At the ωB97X-D3(BJ) level, gaseous SnF4(NHMe2) (name: (dimethylamine)tetrafluorotin) shows an energy of zero-point vibrations of 2.863 eV. According to ωB97X-D3(BJ), gaseous LuF⁺ (doublet, cation of: lutetium monofluoride) has an energy of zero-point vibrations of 0.043 eV and a harmonic vibrational wavenumber of 700 cm^-1. According to ωB97X-D3(BJ), gaseous BMe2(OH2)⁺ (singlet, cation of: aquadimethylboron) has an energy of zero-point vibrations of 2.825 eV. According to ωB97X-D3(BJ), gaseous SnMe2(iPr)⁻ (singlet, anion of: isopropyldimethyltin) has an energy of zero-point vibrations of 4.414 eV.